Calculated properties

| Crystal | Symmetry | Functional | Mean Bader charge (La) [e] | Mean Bader charge (Pd) [e] | Mean Bader charge (Ga) [e] | Mean Bader charge (P) [e] |
|---|---|---|---|---|---|---|
| GaPd₄La₂P₃ | P4̄m2, No. 115 | r2SCAN | 1.63 | -0.45 | 0.32 | -0.59 |